{"formula": "free-standing (100) slab of nonpolar orthorhombic (Pbcn) Hf₀.₅Zr₀.₅O₂ with 6 cation layers", "case": "indexed on a 4.9 × 5.7 × 5.2 Å cell, Hf and Zr in alternate planes, at -3% biaxial strain, bare", "xc": "r2SCAN+rVV10", "remark": "not checked against measurements; the film left that phase as it relaxed, and what it became depends on the search", "effective coordination number in cation layer 1 (counted from the surface, mean of both faces)": 5.0, "effective coordination number in cation layer 2 (counted from the surface, mean of both faces)": 6.5, "effective coordination number in cation layer 3 (counted from the surface, mean of both faces)": 6.6}
{"formula": "substrate-free ZrO₂ film 6 cation layers thick, cut parallel to the (100) plane of the monoclinic P21/c crystal", "case": "2×1 cell, bare", "xc": "r2SCAN+rVV10", "remark": "not checked against measurements", "effective coordination number in cation layer 1 (counted from the surface, mean of both faces)": 5.2, "effective coordination number in cation layer 2 (counted from the surface, mean of both faces)": 6.7, "effective coordination number in cation layer 3 (counted from the surface, mean of both faces)": 6.7}
{"formula": "a free-standing (112) film of 12 cation layers cut from tetragonal (P42/nmc) HfO2", "case": "indexed on a 3.6 × 3.6 × 5.2 Å cell, bare, held to its symmetry", "xc": "r2SCAN+rVV10", "remark": "not checked against measurements; keeps its phase only while its symmetry is held", "effective coordination number in cation layer 1 (counted from the surface, mean of both faces)": 5.2, "effective coordination number in cation layer 2 (counted from the surface, mean of both faces)": 6.4, "effective coordination number in cation layer 3 (counted from the surface, mean of both faces)": 6.5, "effective coordination number in cation layer 4 (counted from the surface, mean of both faces)": 7.1, "effective coordination number in cation layer 5 (counted from the surface, mean of both faces)": 6.9, "effective coordination number in cation layer 6 (counted from the surface, mean of both faces)": 6.6}